a free-standing (010) film of 6 cation layers cut from polar orthorhombic (Pca21) HfO2, polar axis c, 2×1 cell, bare; r2SCAN+rVV10 (remark: not checked against measurements); average metal–oxygen bond distance for O bonded to 2 cations on the side with the lower vacuum level 1.96 Å; avg. O Bader charge (bound to 2 cations, lower-E_vac face) -1.22 e; average metal–oxygen bond distance for O bonded to 3 cations on the side with the lower vacuum level 2.12 Å; avg. O Bader charge (bound to 3 cations, lower-E_vac face) -1.34 e; average metal–oxygen bond distance for O bonded to 4 cations on the side with the lower vacuum level 2.21 Å; avg. O Bader charge (bound to 4 cations, lower-E_vac face) -1.37 e
vacuum-separated ZrO₂ (-101) slab containing 8 cation layers and constructed from the monoclinic structure (space group P21/c), at -1.5% biaxial strain, bare; r2SCAN+rVV10 (remark: not checked against measurements); ⟨d_M–O⟩ for surface μ_2-O 2.02 Å; average Bader charge on surface O atoms bonded to 2 cations -1.26 e; ⟨d_M–O⟩ for surface μ_3-O 2.12 Å; average Bader charge on surface O atoms bonded to 3 cations -1.32 e
freestanding Hf₀.₅Zr₀.₅O₂ membrane with (011) faces and 5 cation layers, derived from the antipolar orthorhombic Pbca polymorph, indexed on a 10.0 × 5.2 × 5.1 Å cell, Hf and Zr in alternate planes, bare; r2SCAN+rVV10 (remark: not checked against measurements; it may have no barrier to the lower form; only metastable); average metal–oxygen bond distance for O bonded to 2 cations on the side with the lower vacuum level 2.06 Å; avg. O Bader charge (bound to 2 cations, lower-E_vac face) -1.30 e; average metal–oxygen bond distance for O bonded to 3 cations on the side with the lower vacuum level 2.16 Å; avg. O Bader charge (bound to 3 cations, lower-E_vac face) -1.31 e